{"formula": "Sr4MnRe3Si4", "sg": "I-42m", "xc": "PET-OMat-S (machine-learned potential)", "remark": "not the ground state", "K_0 [GPa]": 38}
{"formula": "cubic Ti3Zn2N", "sg": "P4132", "xc": "PBEsol", "K_0 [GPa]": 166}
{"formula": "rhombohedral TiNb3CN3", "sg": "R3m", "xc": "PBEsol", "K_0 [GPa]": 308}
{"formula": "orthorhombic Ta4V2MnCo5", "sg": "Amm2", "xc": "SevenNet-0 (machine-learned potential)", "K_0 [GPa]": 202}
{"formula": "tetragonal AgTaN2", "sg": "I-42d", "xc": "PBEsol", "K_0 [GPa]": 132}
{"formula": "hexagonal Nb2Co3Al", "sg": "P63/mmc", "xc": "PBEsol", "K_0 [GPa]": 224}
{"formula": "monoclinic Nb2V2B3", "sg": "C2/m", "xc": "PET-OMAD-S (machine-learned potential)", "K_0 [GPa]": 175}
{"formula": "cubic ZnPb3Se4", "sg": "Pm-3m", "xc": "r²SCAN", "K_0 [GPa]": 54}
{"formula": "hexagonal La3IrPd2Sn3", "sg": "P-62m", "xc": "PBEsol", "K_0 [GPa]": 101}
{"formula": "monoclinic MgIn2S2Te2", "sg": "C2", "xc": "PET-OMat-S (machine-learned potential)", "K_0 [GPa]": 20}
{"formula": "tetragonal Ta2WMo3N4", "sg": "P4mm", "xc": "PBEsol", "K_0 [GPa]": 346}
{"formula": "Hf4TiSSe9", "sg": "Cm", "xc": "PET-OMAD-S+D3(BJ) (machine-learned potential)", "K_0 [GPa]": 45}
{"formula": "rhombohedral InNiF6", "sg": "R-3", "xc": "MACE-MPA-0 (machine-learned potential)", "K_0 [GPa]": 25}
{"formula": "hexagonal SrCuAs", "sg": "P-6m2", "xc": "PBEsol", "K_0 [GPa]": 65}
{"formula": "hexagonal ZrAuIn", "sg": "P-62m", "xc": "PET-OMat-S (machine-learned potential)", "K_0 [GPa]": 111}
{"formula": "tetragonal BaPd3Ga4", "sg": "P4/mmm", "xc": "PET-MAD-S 1.6 (machine-learned potential)", "K_0 [GPa]": 79}
{"formula": "Sr2MgAu", "sg": "P4/mmm", "xc": "PBEsol", "K_0 [GPa]": 29}
{"formula": "monoclinic Y3Ga2Sn2", "sg": "C2/m", "xc": "PBEsol", "K_0 [GPa]": 73}
{"formula": "orthorhombic Sc8BiSbTe6", "sg": "Immm", "xc": "SevenNet-l3i5 (machine-learned potential)", "K_0 [GPa]": 64}
{"formula": "orthorhombic BaCo2Ga5", "sg": "Immm", "xc": "PET-OMat-S (machine-learned potential)", "K_0 [GPa]": 50}
{"formula": "cubic Zr4As3N", "sg": "Pm-3m", "xc": "PET-OMAD-S (machine-learned potential)", "K_0 [GPa]": 138}
{"formula": "tetragonal In4AlAs5", "sg": "I-4", "xc": "MACE-MPA-0+D3(BJ) (machine-learned potential)", "K_0 [GPa]": 62}
{"formula": "orthorhombic Ta2NbAsP2", "sg": "Amm2", "xc": "PBEsol", "K_0 [GPa]": 201}
{"formula": "tetragonal KCuH2", "sg": "I-42d", "xc": "HSE06", "K_0 [GPa]": 34}